A (100) slab of Ga2InSb3 in I-4m2 (6.6 Å thick layer) was studied in r2SCAN, where its mean distance to the closest neighbouring atom equals 2.697 angstrom, its slab thickness d between the centres of the outermost atoms equals 5.086 angstrom and its shortest interatomic distance d_min equals 2.656 angstrom.
Zr6FeTe2 in P-62m was studied in PBEsol, where its atomic volume equals 20.5 Å³/atom.
A Se_Te center in zinc-blende ZnTe (1/16 substitution) was studied in LDA, where its a-axis length equals 5.979 angstrom, its mean dopant–neighbour distance over the 4 closest atoms equals 2.454 angstrom and its change in cell volume per atom equals -1.281 %.
Within LDA, a (11-20) slab of SnSi5 in P3m1 (7.9 Å thick hydrogen-passivated film) is found to have a calculated E_gap of 1.09 eV.
Zn3HgSe2Te2 in Pmm2 was studied in PBEsol, where its a-axis length equals 4.211 angstrom, its lattice constant b equals 4.231 angstrom and its unit-cell parameter c equals 11.97 angstrom.
Within PBE, a (110) slab of SnHfS4 in Imma (5.2 Å thick layer) is found to have a surface formation energy of 0.33 J/m^2.
A neutral Co vacancy (site 2 of 3) in Co7Al9 in Pm-3m (32-atom cell) was studied in PBEsol, where its average DOS within approximately ±0.4 eV of the Fermi level equals 0.542 states/eV per atom, its spin polarisation near the Fermi level equals 4.70 %, its total magnetic moment per cell equals 1.48 μB and its largest local spin magnetic moment μ_spin equals 0.251 μB.
Within PBEsol, B8As4BiSb3 in I-4m2 (remark: doubtful: it includes the strain energy of another functional's geometry) is found to have an enthalpy of mixing ΔH_mix from the P-4m2 end members B2AsSb and B2AsBi of 2.904 meV per atom.